DFT results

the electron-attachment-induced cleavage of vapor-phase CFCl₃ into neutral CCl₃ and the atomic fluorine anion was studied in ωB97M-V//ωB97X-D3(BJ) (remark: not checked against measurements), where its thermochemical threshold at 0 K equals 1.20 eV.